compound  space group  functional  Voigt–Reuss–Hill shear modulus [GPa]  VRH-averaged elastic modulus E [GPa]  max. Γ phonon freq. (computed cell) [1/cm]  ΔE_mix vs. P63/mmc MoN and P63/mmc NbN [meV atom⁻¹]  Hill-averaged Poisson ratio  polycrystalline longitudinal elastic wave velocity v_l [km/s]
trigonal MoNbN2  P-31m  PET-MAD-S 1.6 (machine-learned potential)  182.5  453.9  560.0  -25.01  0.244  7.895